Compound & Space group & Method & Remark & E$_{f}$ [eV per atom] \\
\hline
hexagonal In$_{2}$Ni$_{3}$Au & P-6m2 & GGA-PBEsol & - & 0.03 \\
orthorhombic ZrAu$_{2}$PbSe$_{4}$ & Imm2 & DFT-LDA & doubtful: it includes the strain energy of another functional's geometry & -0.29 \\
Fe3Co6GeSi2 & P-3m1 & MACE-MPA-0 (machine-learned potential) & - & -0.29 \\
cubic FeZrBa$_{2}$O$_{6}$ & Fm-3m & GGA-PBE & - & -2.56 \\